First-principles data

r2SCAN meta-GGA run on LiMgSb(111) in F-43m (remark: perhaps lowered by a distortion) finished: E_surf = 0.17 J/m²
r²SCAN+rVV10 run on BaAl2Sb2O7 in R32, (0001) surface (remark: may be polar) finished: E_surf = 1.91 J/m²